First-principles data

compound & symmetry & method & energy of formation [eV per atom] \\
\hline
triclinic Cu$_2$ZnSnS$_3$Se & P1 & AM05 & -0.41 \\